Simulation summary

| formula | case | theory | remark | result |
|---|---|---|---|---|
| bare Ru(0001) | reaction [C4H10O3P]H* + RuCp2 → [C4H10O3P]Ru(C5H5)* + CpH (RuCp2 = bis(cyclopentadienyl)ruthenium) at a full inhibitor layer of butylphosphonic acid (bound by BuPO3H2 → PC4H10O3* + ½ H2; 5.7 per nm²), 1.57 nm² cell | r2SCAN+rVV10 | not checked against measurements; from a constrained structure, not a true saddle; the reference layer relaxed to a lower form | apparent barrier (transition state vs. separated reactants) 7.37 eV; activation barrier from the adsorbed state 7.93 eV |
| methylated amorphous SiO2 (a model of SiOCH), with 2.8 Si-CH3 and 1.4 OH per nm² | reaction O-H* + Ru(C6H6)(chd) → O-Ru(C6H6)(chd·H)* (Ru(C6H6)(chd) = (benzene)(1,3-cyclohexadiene)ruthenium) at a full inhibitor layer of acetic acid (bound by AcOH + OH* → C2H3O2* + H2O; 0.7 per nm²), 1.45 nm² cell | ωB97M-V//r2SCAN+rVV10 | not checked against measurements; a spectator ligand has slipped on or left its metal; from a constrained structure, not a true saddle; one patch of a glass that a learned potential made; the slab may have a lower form | apparent barrier (transition state vs. separated reactants) 1.63 eV; activation barrier from the adsorbed state 2.31 eV; change in transition-state energy due to the inhibitor (inhibited − uninhibited, most favorable site on each) 1.50 eV |